Computed values

## MnFeGa2F10 (space group C2/m), -3% biaxial strain in the (001) plane
GGA-PBE results
maximum spin magnetic moment on a single atom: 4.079 Bohr magnetons
average in-plane stress (tensile positive): -3.717 GPa

## HfNbCN (space group C2, no. 5)
GGA-PBE results
remark: doubtful: it includes the strain energy of another functional's geometry
configurational energy (R3m ordering taken as zero): -3.175 meV per atom

## γ-Ag$_5$Zn$_8$, -3% uniaxial deformation along [111]
CHGNet 0.3.0 (machine-learned potential) results
total energy per atom referenced to zero strain: 2.256 meV per atom
axial stress under uniaxial loading (tensile positive): -1.538 GPa

## In$_2$GaAlO$_6$ (space group Cm, no. 8), (100)-plane biaxial strain: -3.6%
mBJ results
hole effective mass m$_h$* harmonically averaged over directions: 1.778 mₑ

## YHf$_2$Zr (space group Pmm2, no. 25), +3.6% [001] uniaxial strain, lateral dimensions fixed
GGA-PBEsol results
remark: without LO-TO splitting
highest-frequency Γ mode without LO–TO splitting: 161 1/cm

## ordered GaP$_{0.75}$As$_{0.25}$ (space group Amm2, no. 38)
r²SCAN results
remark: without LO-TO splitting
highest-frequency Γ mode without LO–TO splitting: 363 1/cm

## cubic strontium titanate
GGA-PBE results
crystallographic density D$_x$: 4.977 g/cc
average distance from each atom to its closest neighbor: 2.134 Å
cell length a: 3.941 Å
average Ti-site bond length (6 nearest neighbors): 1.971 Å
expt.: density 5.12 g/cm³ (tausonite, cubic perovskite), a = 3.905 Å

## Ga$_3$AlB$_2$N$_6$ (space group Cm, no. 8), at 10 GPa
rSCAN results
calculated direct band gap: 3.403 eV

## Ca$_2$TiSnO$_6$ (space group P4/mmm, no. 123)
GGA-PBEsol results
remark: without LO-TO splitting
highest-frequency Γ mode without LO–TO splitting: 826 1/cm

## Pb$_2$SbTaO$_6$ (space group Amm2, no. 38)
GGA-PBEsol results
formation enthalpy: -1.69 eV per atom

## ordered AlSe$_{0.5}$S$_{0.5}$ (space group Pmn2$_1$, no. 31)
HSE06@PBE results
calculated band gap: 2.47 eV

## LaYAl$_2$Se$_6$ (space group R32, no. 155)
vdW-DF-cx results
CBM effective mass: 0.73 mₑ

## GaAl$_2$PAs$_2$ (space group P3m1, no. 156), +1% [0001] uniaxial strain, lateral dimensions fixed
GGA-PBE results
total energy per atom referenced to zero strain: 0.979 meV per atom
axial stress under uniaxial loading (tensile positive): 1.401 GPa

## Ag$_5$CuBi$_2$ (space group Pmm2, no. 25)
PET-MAD-S 1.6 (machine-learned potential) results
G$_H$: 16.05 GPa
Hill-averaged Young's modulus: 44.97 GPa

## cubic BaZrO3 (space group Pm-3m), +1.2% biaxial strain in the (110) plane
GGA-PBE results
crystallographic density D$_x$: 5.967 g/cc
average distance from each atom to its closest neighbor: 2.294 Å
distance from barium to the closest atom in its first coordination shell: 2.968 Å
longest Ba bond length in the first coordination shell: 3.028 Å
lattice strain perpendicular to the (110) planes: -0.792 %
expt.: unstrained BaZrO3 (cubic, Pm-3m): density 6.26 g/cm³ (theoretical (X-ray) density)

## Pt$_3$TeSe$_5$ (space group P3m1, no. 156)
PBE+D3(BJ) results
electronic density of states near the Fermi level (within about 0.2 eV): 0.300 states/eV per atom